DFT results

- LaFeO3 (Imma): AM05 net magnetic moment μ 0.59 μB/atom; vs expt.: LaFeO3 (orthorhombic perovskite, Pnma): saturation moment per atom 0.0088 μB (single crystal, in a saturating field, weak ferromagnetic moment of canted antiferromagnet, bulk)
- Ga2MnO4 (I-4): DFT-PBEsol net magnetic moment μ 0.71 μB/atom
- Co3TiB (Pm-3m), same cell size and shape as ZrCo3B: BEEF-vdW net magnetic moment μ 0.00 μB/atom
- L12 Co3Ti (Pm-3m), +1.5% (001) biaxial strain, out-of-plane dimension fixed: WC net magnetic moment μ 0.68 μB/atom
- B19 TiAu (Pmma), +1% biaxial strain in the (001) plane: DFT-PBEsol net magnetic moment μ 0.27 μB/atom
- NbTi3C2N2 (Pmm2): hybrid DFT (HSE06) net magnetic moment μ 0.22 μB/atom
- TiPtAu2 (P4/mmm): LAK (remark: doubtful: it relaxed to a cell whose proportions differ from the given one's by over 8%) net magnetic moment μ 0.44 μB/atom
- VAl3O4Cl4 (Fmm2), same cell size and shape as Sc3VO4Cl4: r²SCAN+D3(BJ)-ATM net magnetic moment μ 0.17 μB/atom
- CrP (I41md), same cell size and shape as VP: PBEsol+SOC net magnetic moment μ 0.23 μB/atom
- VS2 (R3m), uniaxial strain ∥ [1-100]: -3.6%: DFT (LDA) net magnetic moment μ 0.00 μB/atom
- FeIr4 (R-3m): r²SCAN-L net magnetic moment μ 0.57 μB/atom
- Ag2TiSc (Pmma): DFT (r2SCAN) net magnetic moment μ 0.37 μB/atom
- Sc2CoGa (P4/mmm): DFT (r2SCAN) net magnetic moment μ 0.21 μB/atom
- PdCo5 (P-3m1): LAK net magnetic moment μ 1.63 μB/atom
- V2WC3 (Amm2): DFT-PBEsol net magnetic moment μ 0.07 μB/atom
- MnHfO3 (R-3), on the lattice of MnPtO3: vdW-DF2 net magnetic moment μ 0.00 μB/atom
- ErYC4 (Cmmm), same cell size and shape as LaYC4: DFT-PBEsol net magnetic moment μ 0.39 μB/atom
- SnTi (P6/mmm): DFT-PBEsol net magnetic moment μ 0.06 μB/atom
- Ce3AlN (Pm-3m): hybrid DFT (HSE06) net magnetic moment μ 0.64 μB/atom
- Cu2GaFeTe4 (I-4): WC net magnetic moment μ 0.46 μB/atom
- GaMn (P213), under 5 GPa: DFT (r2SCAN) net magnetic moment μ 1.55 μB/atom
- Al2Fe7 (P-3m1), under 3 GPa: PBEsol+SOC net magnetic moment μ 1.66 μB/atom
- Mn2GeSe4 (Cmmm): hybrid DFT (HSE06) (remark: not the ground state) net magnetic moment μ 0.00 μB/atom
- AlCoGe (P4/nmm), ε_biax = -1% in the (110) plane: OFR2 net magnetic moment μ 0.16 μB/atom
- InRh2Fe (P4/mmm), uniaxial strain ∥ [100]: -3%: hybrid DFT (HSE06) net magnetic moment μ 1.28 μB/atom
- SnMn2CdO6 (R3): DFT (LDA) net magnetic moment μ 0.80 μB/atom
- CuCl3 (C2/m): TASK (remark: not the ground state) net magnetic moment μ 0.50 μB/atom
- Zr2Co2Ag (Immm), +1.5% biaxial strain in the (001) plane: AM05 net magnetic moment μ 0.12 μB/atom
- ZrMn2S6 (P-3m1): hybrid DFT (HSE06) net magnetic moment μ 0.67 μB/atom
- CoCu3 (Pm-3m): r²SCAN+rVV10 net magnetic moment μ 0.43 μB/atom
- RhZnF6 (R-3): DFT-PBEsol net magnetic moment μ 0.12 μB/atom
- ReNb2ZrS8 (P3m1), ε_biax = +0.8% in the (0001) plane: HSE06+D3(BJ) net magnetic moment μ 0.13 μB/atom